Q: What does r2SCAN+rVV10 give for the reaction Si2H6(g) → Si2H5* + H* (dissociative adsorption) at facing atoms of two dimer rows (bare Si and bare Si) on clean Si(001)-2×1 (2.36 nm² cell) (remark: a state with two lone dangling bonds may have a lower, spin-polarized form)?
A: The ZPE contribution to the overall reaction energy, from the separated reactants to the product is 0.03 eV.

Q: What does r2SCAN+rVV10 give for the reaction SiCl3* + H* → SiCl2* + HCl(g) (elimination from an adsorbed fragment; the group's Cl leaves with the other site's H, and its Si atom bonds to that site) at two bonded surface atoms (Ge-SiCl3 and Ge-H) on otherwise H-covered Si(110) (1.25 nm² cell)?
A: The zero-point correction to the reaction energy (to the separated products) is -0.06 eV.

Q: What does r2SCAN+rVV10 give for the reaction HfCl3* → HfCl2* + Cl* (further dissociation; following HfCl4 → HfCl3* + Cl*; the grafted Hf is bonded to two Ge of the surface) on Ge(100)-p(2×2) with tilted dimers and no adsorbates (1.28 nm² cell) (remark: other bonds change too)?
A: The zero-point vibrational contribution to the energy of reaction is 0.01 eV.

Task: estimate the r2SCAN+rVV10 result for the reaction Ge2H6(g) → GeH3* + GeH3* (dissociative adsorption; GeH3 goes to the Si atom and GeH3 to the C atom) at the two atoms of one dimer (bare Si and bare C) on otherwise H-covered Si(001) with a (2×1) reconstruction (2.36 nm² cell) (remark: other bonds change too; the product isn't quite the equation's).
Answer: ZPE contribution to the overall reaction energy, from the separated reactants to the product 0.00 eV

Task: estimate the r2SCAN+rVV10 result for the reaction Si-O + H2O → Si-OH + H-O of one molecule with one Si-O bond in MgSiO3 with an amorphous structure (at one 1.62 Å bond picked as typical, with the attacked Si bonded to 4 O, and the leaving O to 2 Si at an angle of 122° to the bond) (remark: a learned potential made the glass; other bonds change too; the attacked bond doesn't fully break).
Answer: ΔZPE of reaction (vs. free molecule + bare glass) 0.12 eV

Task: estimate the r2SCAN+rVV10 result for the etch step *IrCl2 + *Cl → IrCl3(g) (the Ir is an adatom, and takes Cl from the terrace) on Cl-covered Ir(111) (1.0 Cl atoms per nm² on the terrace) (1.02 nm² cell) (remark: other bonds change too; the initial surface has a lower form; the open-shell product is less sure).
Answer: ΔZPE for the step to the separated products -0.02 eV

Q: What does r2SCAN+rVV10 give for the etch step (*NH)(*O)2SiF + HF(g) + NH3(g) → (*NH)(*O)SiF2 + *OH + NH3(g) (HF breaking the Si-O back bond, with NH3 as the proton's relay; NH in place of one of the site's O neighbours) on α-cristobalite SiO2 cut along the (101) plane and hydroxylated to 4.9 Q³ Si–OH groups per nm² (1.63 nm² cell)?
A: The vibrational zero-point energy of the separated products relative to that of the separated reactants is 0.11 eV.

Q: What does r2SCAN+rVV10 give for the reaction B-C + H2O → B-OH + H-C of one molecule with one B-C bond in amorphous SiBCN network in which 8% of the atoms are hydrogen (simulation cell Si28B24N54C8H10) (at one 1.64 Å bond picked for a low transition state and for a low product, with the attacked B bonded to 1 N and 2 C, and the leaving C to 2 B and 2 Si at angles of 91°, 117° and 121° to the bond) (remark: the glass is a bond-switching model; this glass's gap and easiest reactions may be those of defects; the molecule splits at another bond first)?
A: The ΔZPE of reaction (vs. free molecule + bare glass) is 0.16 eV.

Task: estimate the r2SCAN+rVV10 result for the reaction O-H* + Mo(NtBu)2(NMe2)2 → O-Mo(NtBu)2(NMe2)* + HNMe2 (first ligand exchange) on hydroxylated α-Al2O3(0001), with 15.3 bridging OH per nm² (1.37 nm² cell) (remark: other bonds change too).
Answer: zero-point vibrational contribution to the energy of reaction, from isolated reactants to isolated products 0.00 eV

Task: estimate the r2SCAN+rVV10 result for the reaction Si-N + NH3 → Si-NH2 + H-N of one molecule with one Si-N bond in Si2N2O with an amorphous structure (at one 1.72 Å bond picked as typical, with the attacked Si bonded to 4 N, and the leaving N to 3 Si at angles of 118° and 128° to the bond) (remark: a learned potential made the glass; other bonds change too; the attacked bond doesn't fully break).
Answer: ΔZPE of reaction (vs. free molecule + bare glass) 0.17 eV

Q: What does r2SCAN+rVV10 give for the reaction SiH4(g) → SiH3* + H* (dissociative adsorption; SiH3 goes to the Ga adatom and H to the Ga rest atom) at an adatom and the nearest rest atom (bare Ga and bare Ga) on clean Ga-adatom GaN(0001)-(2×2) surface (1.05 nm² cell) (remark: other bonds change too; the product isn't quite the equation's)?
A: The ZPE contribution to the overall reaction energy, from the separated reactants to the product is 0.01 eV.

Q: What does r2SCAN+rVV10 give for the reaction Hf-O + HF → Hf-F + H-O of one molecule with one Hf-O bond in HfAl2O5 with an amorphous structure (at one 2.07 Å bond picked for a low product, with the attacked Hf bonded to 7 O, and the leaving O to 2 Al and 1 Hf at angles of 103° and 104° to the bond) (remark: a learned potential made the glass; other bonds change too; the molecule splits at another bond first; the attacked bond doesn't fully break)?
A: The ΔZPE of reaction (vs. free molecule + bare glass) is 0.11 eV.

Q: What does r2SCAN+rVV10 give for the reaction Ta-O + NH3 → Ta-NH2 + H-O of one molecule with one Ta-O bond in Ta2O5 with an amorphous structure (at one 1.92 Å bond picked for a low product, with the attacked Ta bonded to 5 O, and the leaving O to 2 Ta at an angle of 153° to the bond) (remark: a learned potential made the glass; other bonds change too; the attacked bond doesn't fully break)?
A: The ΔZPE of reaction (vs. free molecule + bare glass) is 0.12 eV.

Q: What does r2SCAN+rVV10 give for the reaction Si-N + HCl → Si-Cl + H-N of one molecule with one Si-N bond in amorphous Si3N4 (at one 1.77 Å bond picked for a low transition state, with the attacked Si bonded to 4 N, and the leaving N to 3 Si at angles of 108° and 123° to the bond) (remark: a learned potential made the glass; the molecule splits at another bond first; the attacked bond doesn't fully break)?
A: The ΔZPE of reaction (vs. free molecule + bare glass) is 0.18 eV.

Q: What does r2SCAN+rVV10 give for the reaction In(CH3)3(g) → In(CH3)2* + CH3* (dissociative adsorption) at two atoms of one trimer (bare As and bare As) on clean GaAs(111)B-2×2 (1.66 nm² cell) (remark: other bonds change too)?
A: The ZPE contribution to the overall reaction energy, from the separated reactants to the product is 0.10 eV.

Task: estimate the r2SCAN+rVV10 result for the etch step *Hf + *OH + HI(g) → *Hf-I + H2O(g) (HI turning OH into H2O) on hydroxylated m-HfO2(-111) (2.3 terminal OH/nm², 2.3 bridging OH/nm², 2.3 H2O/nm²) (1.31 nm² cell).
Answer: difference in zero-point vibrational energy between the separated products and the separated reactants 0.05 eV